DFT results

According to rev-vdW-DF2, CH2CH2OH adsorbed on CH2CHCH2-precovered Rh(111) with 3.0 CH2CHCH2 per nm² (in-plane cell area 1.01 nm²) has a minimum bond length from adsorbed-species carbon to surface rhodium of 2.12 Å, a maximum C-H bond length within the adsorbate of 1.12 Å, a d_C–C of the adsorbed species of 1.52 Å, an internal C-O bond length of the adsorbate of 1.43 Å and an internal O-H bond length of the adsorbate of 0.99 Å.